First-principles data

| Formula | Space group | Method | Remark | Result |
|---|---|---|---|---|
| famatinite-type In0.25Ga0.75P | - | HSE06+D3 | - | net spin moment 0.00 μ_B/atom |
| SrPbSeIF | P4/nmm | HSE06 with spin-orbit coupling | - | computed electronic band gap 1.00 eV |
| BaWS4 | I4_1/acd | r²SCAN | - | shear modulus 6 GPa; Young modulus 16 GPa |
| Sc4TiTaC5(1 0 1) | C2 | r²SCAN | - | surface formation energy 1.58 J m-2 |
| VGaB | Cmcm | r²SCAN | - | crystal density 6.65 g/cm³; energy relative to the most stable decomposition products 176 meV/atom; cohesive energy of the solid 4.99 eV per atom; total DOS at the Fermi energy 0.45 per eV per atom |
| In3AsTe3 | Cm | r2SCAN+rVV10 | - | enthalpy of formation -0.39 eV per atom |
| SrCaAlTaO6 | Pc | HSE | - | computed lowest direct bandgap 5.60 eV; computed electronic band gap Eg with SOC included 5.48 eV |
| Tl2HfO3 | F-43m | r²SCAN | - | volume 22.6 Å3/atom |
| HgPdO2 | P2_1/c | G0W0 with the Bethe-Salpeter equation (from r2SCAN) | - | G0W0-BSE energy of the first direct exciton 1.97 eV; computed exciton binding energy included in the optical gap 0.21 eV |
| HfMoN | P4/nmm | r²SCAN | - | crystal density 12.15 g/cm³; energy relative to the most stable decomposition products 35 meV/atom; cohesive energy of the solid 6.87 eV per atom; total DOS at the Fermi energy 0.35 per eV per atom |
| Pb2ThO4 | P4_2/mbc | r2SCAN+U | - | enthalpy of formation -2.42 eV per atom |
| La3Ni3Sb4 | I-43d | r²SCAN | - | bulk modulus 77 GPa |
| KPbOF | F-43m | HSE | - | computed electronic band gap 3.86 eV |
| In4Se3S | P63mc | r2SCAN+rVV10 | - | crystal density 5.27 g/cm³; energy relative to the most stable decomposition products 8 meV/atom; cohesive energy of the solid 3.38 eV per atom |
| Bi3AlO6 | P2_1 | a learned potential, harmonic, on a structure that the potential relaxed and DFT didn't | - | lowest zone-center optical phonon frequency (MLIP, imaginary shown as negative) 55 cm^-1; MLIP highest zone-center phonon frequency without the non-analytical correction 759 cm^-1; lowest phonon frequency at cell-doubling wavevectors from a machine-learning potential (negative if imaginary) 28 cm^-1; frequency of the most unstable phonon mode with a machine-learned interatomic potential (negative, or 0 if all modes are stable) 0 cm^-1; highest phonon wavenumber calculated with a machine-learning force field 823 cm^-1; MLIP-predicted mean phonon wavenumber 302 cm^-1 |
| Th4MnFe3Si4 | P-42m | r²SCAN | - | bulk modulus 80 GPa |
| CaCuSF(1 0 2) | P4/nmm | r²SCAN | - | surface formation energy 0.58 J m-2 |
| Tl2Zn3Mo6O16 | R-3m | r²SCAN | - | enthalpy of formation -1.87 eV per atom |
| Li4Ca3Si2N6(2 0 -1) | C2/m | r2SCAN+rVV10 | - | surface formation energy 0.94 J m-2 |
| dicalcium cuprate(0 0 1) | Immm | r²SCAN | on (001), nearest to O | Ea(NH3* dissociation, r2SCAN) 0.48 eV; DFT-r2SCAN transition-state energy for bond cleavage in NH3 -0.11 eV |
| Mn2Pd5Sn | Pbam | r²SCAN | - | net spin moment 0.00 μ_B/atom |
| ordered In0.5Al0.5Sb0.125As0.875 | P222_1 | r2SCAN+rVV10 | - | crystal density 4.85 g/cm³; energy relative to the most stable decomposition products 25 meV/atom; cohesive energy of the solid 3.55 eV per atom |
| Ta3Ir12Ge2 | C222 | r²SCAN | - | volume 15.2 Å3/atom |
| Gd2ScGaO6 | P2_1/c | HSE | - | electronic contribution to the dielectric constant 4.19; lowest optical phonon frequency at Γ 86 cm^-1; highest zone-centre vibrational frequency including the LO shift 679 cm^-1 |